First-principles data

| Crystal | Symmetry | Functional | Density-of-states mass of the electrons [mₑ] | Electron mass in the lightest direction [mₑ] | Electron mass in the heaviest direction [mₑ] | Electrons' distance to the next band at their edge [eV] | Density-of-states mass of the holes [mₑ] | Hole mass in the lightest direction [mₑ] |
|---|---|---|---|---|---|---|---|---|
| potassium cyanamide | C2/m | r2SCAN+rVV10 | 0.71 | 0.60 | 0.80 | 1.31 | 7.56 | 1.42 |